First-principles data

r2SCAN meta-GGA predicts that Sr2MgTeO6 [#12] has an upper limit of the phonon spectrum of 782 cm⁻¹ and a highest LO phonon frequency at Γ of 774 cm⁻¹.